Computed values

PBE run on A15 trichromium silicide finished: bulk modulus B0 = 247 GPa
MS2 run on NaCl-type thorium monocarbide finished: enthalpy of formation = -0.25 eV/atom; vs measured: formation enthalpy -125.5 kJ/mol, or -0.6504 eV/atom (cubic, 298 K)